DFT results

Hf2In3C in P-3m1 by r2SCAN+rVV10, from the Fermi surface => mean plasma frequency 5.59 eV
SrSb$_2$S$_4$ in No. 166 by HSE06 => computed least direct gap 1.42 eV
LiCuZnSi in No. 216 by GGA-PBE => volume 13.1 Å³/atom
RuIr$_2$Be in No. 123 by r²SCAN => density 16.66 g/cm³, energy above competing phases 22 meV/atom, cohesive energy 6.38 eV/atom, states at Fermi level 0.50 per eV per atom